Calculated properties

* NaCl-type BaO: PET-MAD-S 1.6 (machine-learned potential) cell volume per atom 21.3 Å³/atom